{"compound": "GeSiO4", "space_group": "F-43m", "method": "r2SCAN meta-GGA", "lowest zone-centre optic mode frequency (negative when imaginary) [cm-1]": -125.2}